DFT results

Formula; Case; Method; Total IAO charge on the outer water molecules [e]
[Co(HPO4)(H2O)5] in water; "octahedral, quartet, ligand bound by 1 phosphoryl O, protonated at phosphoryl O; ligand, in any protonation state: phosphate"; ωB97M-V/SMD//B3LYP-D4 with 12 explicit outer waters; 0.06